First-principles data

gas-phase reaction TiCl(OH)3 → TiCl(OH)2 + OH by PBE0-D3(BJ) (remark: not checked against measurements) -> bond dissociation enthalpy, ΔH_298 422.2 kJ mol⁻¹, ΔS_rxn at 298 K and 1 bar 167 J/(mol K)
β-Si3N4 in P63/m, interstitial Fe, net spin 4 μB at charge +2 and 3 μB at charge +1 by DFT-HSE06 (remark: such values missed their lab check) -> structural relaxation energy of the q = +2 state from the atomic positions of the q = +1 state 0.60 eV, Huang–Rhys factor S for relaxation in charge state +2 from the geometry of charge state +1 7.0, ħΩ (charge +2, +2/+1 configuration coordinate) 73 meV, structural relaxation energy of the q = +1 state from the atomic positions of the q = +2 state 0.59 eV, Huang–Rhys factor S for relaxation in charge state +1 from the geometry of charge state +2 7.0, ħΩ (charge +1, +2/+1 configuration coordinate) 71 meV